Within HSE06 ΔSCF on r²SCAN+rVV10 geometries, an N atom (in C2H6N; bonded to 2 C, and to Si of the surface) of the adsorbed product of the step HfCp(NMe2)3 → Hf(C5H5)(NMe2)2* + NMe2* on clean Si(100)-p(2×2) with buckled dimers (surface coverage 0.85 nm⁻²) (remark: not checked against measurements; the product may have lower forms) is found to have a core-level N 1s binding-energy shift (relative to N bonded to 2 C and Hf in gaseous HfCp(NMe2)3, a mean over 3 such atoms) of 0.24 eV.

gaseous ScCl2(NMe2) (name: dichloro(dimethylamido)scandium) was studied in binary-encounter-Bethe (BEB) theory on Hartree-Fock orbitals with an ωB97M-V threshold (remark: not checked against measurements), where its peak total electron-impact ionization cross section equals 17.0 Å² and its electron energy at the peak of the ionization cross section equals 74 eV.

Within rev-vdW-DF2, the reaction CH4* → CH3* + H* on Si-terminated C54-TiSi2(111) precovered with 10.3 CH3 per nm² (1.36 nm² of surface per periodic cell) (remark: the layer has a lower arrangement that the search missed; the barrier may be too high, as the path starts above the reactants' lowest state; the surface itself rearranges; counts from the reactant's rearranged layer; the top may be too high, as its layer is in a higher form than the reactant's; may include a further rebuilding of the surface) is found to have a C-H distance in the transition state (breaking bond) of 1.62 Å, a magnitude of the transition state's imaginary frequency (rigid slab) of 1018 cm-1, a net Bader charge on the adsorbate in the transition state of -0.60 e and a zero-point correction to the forward barrier of -0.08 eV.

Within HSE06 (relaxed in HSE06), O interstitial in amorphous Ga-Zn-O (Ga:Zn = 1:1) (at a site where it rests at charge 0 as a peroxide ion, with O bonded to Zn at 1.96 Å, Zn at 2.07 Å, and O bonded to Zn at 2.03 Å, Zn at 2.16 Å, Zn at 2.19 Å, Zn at 2.42 Å) (remark: a learned potential made the glass; not checked against measurements, and a related check on crystals missed; one site in one model; may include the glass's own relaxation) is found to have a transition level above valence band (0/-2) of 1.20 eV.

Within HSE06 ΔSCF on r²SCAN geometries, an O atom (neighbours Ga at 1.84 Å (which has 4 O), Zn at 1.93 Å (4 O), Zn at 1.96 Å (4 O)) in amorphous In-Ga-Zn oxide (In:Ga:Zn = 1:2:1) (defect-free, quenched sample 8) (remark: not checked against measurements; a learned potential made the glass) is found to have a core-level O 1s binding-energy shift (relative to its element's mean in the defect-free film) of 0.04 eV.

An N atom (in C2H8N, which has no bond to the surface; bonded to 2 H and 2 C; donating 2 H bonds to S) of reacted HNMe2 (turned into C2H8N (with H from the slab, with no bond to the surface)) on zinc-blende ZnS(110), with one H2S for each top Zn, a third of them split into SH and H (coverage 0.82 per nm²) was studied in HSE06 ΔSCF on r²SCAN+rVV10 geometries (remark: its lab check passed, but had no case like this; the surface is metastable, as it has a lower form; other products may be lower), where its core-level N 1s binding energy (from the vacuum level of the adsorbate-free surface, calibrated to one measured line) equals 406.83 eV.

Within DFT-r2SCAN, an extra Ni atom in densified amorphous SiO2 (charge +1, Fermi level at mid-gap, mean over cells' lowest sites) (remark: not checked against measurements; the glass is a bond-switching model) is found to have a solution energy (against bulk Ni) of 2.40 eV and a solution energy (against a free Ni atom) of -2.19 eV.

Within r²SCAN+rVV10, a parallel bilayer of CdI2-type ZnBr2 on SnS2 with its upper layer shifted 7/12 of the cell's long diagonal from AbC CaB stacking (AbC AbC at 1/3, sites lettered bottom first, anions capitalized, common strained lattice) (remark: not checked against measurements) is found to have an energy relative to AbC AbC stacking of 9.34 meV per unit cell, an interlayer spacing between the facing atomic planes of 3.281 Å and an electrostatic potential step (vacuum above minus below) of 75.5 mV.

the polar Pca2₁ phase of Hf0.5Zr0.5O2 with 6.25 cat.% Er and compensating vacancies on 1.56% of O sites ((111) film with εxx = εyy = +2% in the film plane, one Hf15Zr15Er2O63 SQS supercell, homogeneous reversal via space group Pbcm, O atoms traversing the cation planes) was studied in DFT-r2SCAN (remark: not checked against measurements), where its switching barrier equals 170.9 meV per formula unit, its energy of the reversed state relative to the start, with the dopants left in place equals -2.9 meV per formula unit and its spontaneous polarization (half the charge switched along c) equals 71.4 μC/cm².

Within DFT-HSE06, the Si–vacancy pair (Si_C–V_C) in C (Fd-3m) (spin magnetic moments of 1 and 2 μB in charge states +1 and 0, respectively) (remark: such barriers missed their lab check, and real ones can be far lower) is found to have a Marcus capture barrier (hole capture at charge 0) of 0.00 eV.

Within HSE06 on r²SCAN geometries, an O atom (bonded to 3 Ga at 1.84 to 1.98 Å) in amorphous In-Ga-Zn oxide (In:Ga:Zn = 2:3:1) (defect-free, quenched sample 5) (remark: such values missed their lab check; a learned potential made the glass) is found to have a quadrupole coupling C_Q of ¹⁷O of 6.13 MHz.

β-Ga2O3:V (C2/m) with [V] = 3.2×10²¹ cm⁻³ (8.33% of the Ga sites) (ordered neutral dopants, site CN = 6 (O neighbors), undoped-host lattice (r2SCAN), w/o SOC) was studied in TASK on r²SCAN geometries (remark: not checked against measurements), where its calculated mean energy of the lowest majority-spin impurity band in the gap (above the valence band edge) equals 2.37 eV, its calculated bottom of the lowest majority-spin impurity band in the gap (above the valence band edge) equals 2.29 eV, its calculated top of the lowest majority-spin impurity band in the gap (above the valence band edge) equals 2.43 eV, its filling of the lowest majority-spin impurity band in the gap equals 100 %, its share on V of the lowest majority-spin impurity band in the gap equals 88 % and its share on V's neighbors of the lowest majority-spin impurity band in the gap equals 7 %.

Within TASK, a Ga vacancy near the interface of SiO2 on GaN(1-100) (3.4 Å into the GaN from interface 2, at a site bonded to 4 N) (remark: one site in one model; a metastable level in HSE06; a broken-symmetry spin state; the same calculation in HSE06 missed its lab check) is found to have a transition level above valence band of GaN (+1/0) of 0.10 eV.

A Zn atom (with a share of the trapped electrons; neighbours O at 2.00, 2.02 and 2.03 Å; nearest metal Ga at 2.46 Å; 1.57 Å from the defect) at an O vacancy (charge 0; the missing O was bonded to 1 In, 1 Ga and 1 Zn; nearest metals Ga at 1.4 Å, Zn at 1.6 Å, In at 2.1 Å, Zn at 3.3 Å and Zn at 3.4 Å) in In-Ga-Zn oxide (amorphous, 5:1:3 metal atomic ratio) was studied in LAK ΔSCF on r²SCAN geometries (remark: not checked against measurements; a learned potential made the glass), where its core-level Zn 2p binding-energy shift (relative to its element's mean in the defect-free film) equals -0.02 eV.

Within HSE06 ΔSCF on r²SCAN+rVV10 geometries, a surface Ti atom (bonded to 5 O, and to Cl of the adsorbate; 1.6 Å below the adsorbate-free surface's top heavy atom; one of 3 alike) beside intact adsorbed ZrCl4 on anatase TiO2(001) hydroxylated to 4.7 terminal OH groups/nm² (surface coverage 0.78 nm⁻²) (remark: its lab check passed, but had no case like this; the real surface's full reconstruction is left out; less sure, as electrons probably drifted into a level that the hole pulls down; less sure for a transition metal in a compound) is found to have a core-level Ti 2p3/2 binding-energy shift (relative to the substrate's own line) of -0.16 eV.

An O atom (neighbours Zn at 2.11 Å (which has 5 O), Zn at 2.16 Å (4 O), In at 2.17 Å (5 O), In at 2.18 Å (3 O); 2.62 Å from the defect) at an O vacancy (charge 0; the missing O was bonded to 2 In and 1 Zn; nearest metals In at 1.2 Å, In at 2.1 Å, Zn at 2.2 Å, Zn at 3.1 Å and In at 3.4 Å) in amorphous In-Zn oxide (In:Zn = 5:1) was studied in LAK on r²SCAN geometries (remark: such values missed their lab check; a learned potential made the glass), where its quadrupole coupling C_Q of ¹⁷O equals -4.40 MHz and its field-gradient asymmetry η equals 0.03.

The reaction O-H* + O-SiH(NMe2)2* → (O)2SiH(NMe2)* + HNMe2 (later ligand exchange; following O-H* + SiH(NMe2)3 → O-SiH(NMe2)2* + HNMe2; the grafted Si is bonded to one O of the surface) on hydroxylated α-Al2O3(0001), with 15.3 bridging OH per nm² (1.37 nm² cell) was studied in HSE06-D3(BJ)//r²SCAN+rVV10 (remark: r2SCAN+rVV10 missed its lab check on barriers; a higher saddle may lie on the way; a lower path may exist), where its activation barrier equals 0.89 eV.

A vanadium-for-B substitution in c-BN (charge -1, spin 3/2, about C3v symmetry, nucleus: B with 4 N at 1.51 to 1.59 Å, 2.6 Å from the atom with the most spin, mean of 6 alike) was studied in r²SCAN on HSE06 geometries, where its quadrupole coupling eQVzz/h of ¹¹B equals -0.47 MHz and its net spin on the atom (in its Voronoi cell) equals 0.019 electrons.

substitutionally Ga-doped MgZnO2 (Pmc21), Ga_Zn on 3.12% of the Zn sites, 6.6×10²⁰ cm⁻³ (periodically doped ordered alloy, neutral impurities, r2SCAN cell parameters from before doping, excluding SOC) was studied in LAK on r²SCAN geometries (remark: not checked against measurements), where its shift on doping of the lowest level into which the valence band edge splits equals -0.064 eV, its spectral weight of the lowest level into which the valence band edge splits equals 31 %, its shift on doping of the second-lowest level into which the valence band edge splits equals 0.029 eV and its spectral weight of the second-lowest level into which the valence band edge splits equals 59 %.

Within r²SCAN+rVV10, a single Zn adatom on uncoated ZrN(100) (remark: this method missed its lab check on barriers; the program warned about an electronic state) is found to have a hopping diffusion barrier in the easiest direction of 0.215 eV.

the aqueous cleavage of the Ta-O bond of TaO(OH)2-OTaO(OH)2 (a cluster model of Ta2O5) by HF with H3O⁺ (3 further explicit waters, etchant at 1 mol/L, its parts already together, a path on which the metal first binds the new group) was studied in LC-ωPBE-D3(BJ)/SMD//B3LYP-D4 (remark: this method missed its lab check; includes the metal's uptake of water; the metal may hold too few waters; forms with a further bridge, which can be much lower, were left out), where its Gibbs energy of the reactant complex relative to the separated reactants (25 °C) equals -118.3 kJ/mol.

Within ωB97M-V/SMD//B3LYP-D4, cleavage of the Si–O bond in Si(OSiH3)(CH3)2-OSiH3, a molecular model of low-k organosilicate glass, by the F⁻ ion in water (plus 3 explicit H2O, etchant conc. 1 M, proceeding associatively) (remark: this method missed its lab check; no saddle was found, so a constrained structure stands in for it; in ωB97M-V/SMD it lies below a neighboring minimum, so is no barrier from that side) is found to have a Gibbs energy of the first transition state relative to the separated reactants (Si-F forms, 25 °C) of 58.5 kJ/mol.

Within ωB97M-V/SMD//B3LYP-D4, the aqueous cleavage of the Si-O bond of Si(OH)3-OSi(NH2)3 (a cluster model of silicon oxynitride) by H3PO4 (3 further explicit waters, etchant at 1 mol/L, associative path) (remark: this method missed its lab check) is found to have a Gibbs energy barrier at 25 °C (largest rise from the reactants or any minimum reached first) of 66.1 kJ/mol, a log10 of the Eyring rate per bond in s⁻¹ (25 °C, 1 mol/L of etchant) of 1.2 and a log10 of the second-order Eyring rate constant per bond in L mol⁻¹ s⁻¹ (25 °C, dilute limit) of 5.3.

Within PBEsol on HSE06 geometries, a F–Mn defect pair (F_N–Mn_Ga) in α-GaN (charge -1, spin 5/2, about C1 symmetry, nucleus: N with 3 Ga at 1.89 to 1.92 Å and 1 Mn at 2.09 Å, 2.09 Å from the atom with the most spin) is found to have an isotropic ¹⁴N hyperfine coupling a of 1.96 MHz, an axial ¹⁴N hyperfine coupling b (A∥ = a + 2b) of 0.51 MHz, a quadrupole coupling eQVzz/h of ¹⁴N of -1.38 MHz and a net spin on the atom (in its Voronoi cell) of 0.090 electrons.

the reaction CH3NC(CH3)O* + O* → CH3C(O)NCH2* + OH* on Cu(111) was studied in optB88-vdW//rev-vdW-DF2 (remark: not checked against measurements), where its reaction energy (each species adsorbed separately) equals 0.25 eV.

Within r²SCAN+rVV10, the band of the symmetric La-O stretch of OH bonded to Hf and two La (mixed with the skeletal bend at Hf bonded to three Cl and three O; one mode per cell) at the reacting site after the step O-H* + HfCl4 → O-HfCl3* + HCl on hydroxylated hexagonal La2O3(0001), with 10.0 OH per nm² (1.2 nm² cell) (remark: one of several forms of this termination; the product may have lower forms; less sure, as it couples to atoms that were held) is found to have a share of the named motion in the band of 26 %.

Within optB86b-vdW on r²SCAN geometries, Pd diffusion by exchange with a vacancy in OsAl (Pm-3m) (substituting for Al, as a complex with a vacant Al site) (remark: not checked against measurements; a lower, disordered structure isn't counted; an upper bound; activation energies built on it missed their lab check) is found to have a migration barrier (in all three dimensions) of 3.87 eV and a top of the highest hop in which the guest moves (above the lowest guest-vacancy pair) of 1.15 eV.

Within r²SCAN + T-matrix and Boltzmann transport, C on O's site in rutile GeO2 (P42/mnm) (charge -1, 1 unpaired electron, no free-carrier scattering, 1e20 defects/cm³, averaged over directions) (remark: this method missed its lab check on dopants that give free carriers; the defect's scattering is probably a little low; leaves out scattering by the defect's spin or reorientation) is found to have a lattice thermal conductivity at 200 K of 82.9 W/(m K), a lattice thermal conductivity at 400 K of 34.7 W/(m K) and a lattice thermal conductivity at 600 K of 22.0 W/(m K).

an individual Au atom on the (100) surface of Ta was studied in transition-state theory on RPBE with r²SCAN+rVV10's prefactor (remark: the same calculation in r2SCAN+rVV10 missed its lab check on barriers), where its rate per path of hopping in the easiest direction (25 °C) equals 190000 s⁻¹, its rate per path of hopping in the easiest direction (100 °C) equals 4.5e+06 s⁻¹, its rate per path of hopping in the easiest direction (250 °C) equals 1.7e+08 s⁻¹ and its rate per path of hopping in the easiest direction (400 °C) equals 1.2e+09 s⁻¹.

Within HSE06 on r²SCAN geometries, a Ga atom (bonded to 5 O at 1.87 to 2.05 Å) in a-Ga-Zn-O (cation ratio Ga:Zn = 5:1) (pristine, quenched model 3) (remark: such values missed their lab check; a learned potential made the glass) is found to have a quadrupole coupling C_Q of ⁷¹Ga of 23.4 MHz.

diffusion of the pair of substitutional P and a vacancy on Si sites along the (112)[1-10] symmetric tilt grain boundary in C11b WSi2 was studied in RPBE (remark: not checked against measurements), where its migration barrier (along [1-10]) equals 2.30 eV, its migration barrier (along [11-1]) equals 2.56 eV, its migration barrier in the easiest direction minus the bulk's equals 1.41 eV and its migration barrier in the easiest direction minus the bulk's, plus the segregation energy equals -0.39 eV.

Within optB86b-vdW on r²SCAN geometries, Os on Hf's site in HfB2 (P6/mmm) (remark: not checked against measurements; may not be converged with the cell's size) is found to have a solution energy (against bulk Os and bulk Hf) of 5.25 eV.